CaBe2Ge2-type GdIr₂Si₂ by r2SCAN+rVV10, with independent particles => film extinction coefficient at 365 nm 2.11, film refractive index at 365 nm 2.40
CuAlGeS₄ in I-4, no. 82 by r2SCAN+rVV10 with the gap of HSE06, with independent particles => film extinction coefficient at 365 nm 0.71, film refractive index at 365 nm 3.22